Computed values

titanium disilicide (TiSi2) in Fddd, orthorhombic, self-supporting film (orientation (111), thickness 0.87 nm), axes labelled so that a is shortest and c longest, 14-layer slab, both surfaces Si-terminated, cut plane 0.28 Å above the next Si layer, 4.4 Cl atoms/nm² in an ordered overlayer on the upper surface | DFT-r2SCAN | relaxed d_1,2 (top layer = 1) 0.404 Å | relaxed d_2,3 (top layer = 1) 0.665 Å | relaxed d_3,4 (top layer = 1) 0.412 Å
Al3Ru2 in I4/mmm, tetragonal, self-supporting film (orientation (001), thickness 2.14 nm), 15 atomic layers thick, Al surface and Ru subsurface layers on each side, 1.26 Å apart before relaxation | DFT-r2SCAN | relaxed d_1,2 (top layer = 1) 1.159 Å | relaxed d_2,3 (top layer = 1) 1.558 Å | relaxed d_3,4 (top layer = 1) 1.486 Å